formula  symmetry  system  functional  remark  E_vac − E_CBM [eV]
CaF6Sn  Fm-3m, No. 225  (001)-oriented surface, thickness t = 4.2 Å  WC  -  3.22
MnPtSe4  C2/m  sheet, 1 layer  rVV10  not the ground state  5.20
ordered GaSe0.5S0.5  Cm, No. 8  2D sheet, 2-layer  PBEsol+D3(BJ)  doubtful  3.81
Sr2PbO4-type manganese(II) orthogermanate  -  (010)-oriented surface, thickness t = 13.9 Å  HSE06  not the ground state  3.20
Cl6CsMgTl  P312, No. 149  (11-20)-oriented surface, thickness t = 13.3 Å  HISS+SOC  -  4.81
BaBiFS2  P4/nmm, No. 129  (100)-oriented surface, thickness t = 8.4 Å  PBEsol  -  4.13
AgHS  Aem2, No. 39  2D sheet, 1L  rev-vdW-DF2  -  3.42
ordered ZnS0.6Se0.4  Imm2, No. 44  (010)-oriented surface, thickness t = 9.7 Å  r2SCAN  -  3.46
Cl2FRb  P4/mmm, No. 123  (110)-oriented surface, thickness t = 16.8 Å  HSE06  -  3.05
ordered AlP0.25As0.75  P3m1, No. 156  (11-20)-oriented surface, thickness t = 6.0 Å  WC  -  4.47
Cl2HLa  R3m, No. 160  2D sheet, 2-layer  HSE06+D3  -  2.53
BaCdO2  Pnma, No. 62  (001)-oriented surface, thickness t = 17.9 Å  r2SCAN-L  -  3.72
OsTe2  -  (010) film, about 13 Å thick  MVS  -  4.84
BaVAs2O8  C2/m  (100) surface, 8.2 Å film  r2SCAN  -  5.91
MgO3Zn2  Pmn21, No. 31  (100)-oriented surface, thickness t = 9.7 Å  LDA  -  4.31
BaWN3  C2/m  (010) surface, 3.9 Å film  vdW-DF-cx  -  1.69
Ba2CaO6U  P21/c, No. 14  (010)-oriented surface, thickness t = 6.1 Å  HSEsol  -  1.98
Cs4O4Pt  I4/m, No. 87  (001)-oriented surface, thickness t = 8.8 Å  r2SCAN  -  2.36
Fr3FeF6  Fm-3m  (110) surface, 10.1 Å film  r2SCAN  -  3.16
MgZn4S3Te2  R3m  (11-20) surface, 8.0 Å film  SCAN  -  3.41
lanthanum yttrium sulfide  P21/m, No. 11  (110)-oriented surface, thickness t = 10.6 Å  HISS  -  4.08
RbO4I  I41/a  (001) surface, 9.7 Å film  PBEsol  -  5.12
AuClRb2  R-3m, No. 166  (10-10)-oriented surface, thickness t = 8.1 Å  HSE06  -  2.02
As5BGa2In2  I-4m2, No. 119  (100)-oriented surface, thickness t = 4.0 Å  PBEsol  -  4.18
ordered AgTe0.5S0.5  Cmc21, No. 36  (100)-oriented surface, thickness t = 8.9 Å  r2SCAN  -  3.97
S4Se2TiZr2  Cm, No. 8  2D sheet, 1L  HSE03  doubtful  5.25
In5PAsSb3  Imm2  (010) surface, 6.7 Å film  PBEsol  -  4.56
N3TaZn2  Cmc21, No. 36  (100)-oriented surface, thickness t = 9.7 Å  r2SCAN  -  3.22
CsAu2P  Cmcm  (010) surface, 14.4 Å film  HSE12  -  1.71
BiNaRbTl  R3m, No. 160  (11-20)-oriented surface, thickness t = 10.6 Å  SCAN  -  2.39
AsIn5NP3  R3m, No. 160  (11-20)-oriented surface, thickness t = 4.1 Å  PBEsol  -  3.78
F8MgO2V2  -  neutral Va_F (site 2 of 3) in a sheet, 26-atom host supercell  PBEsol  -  6.26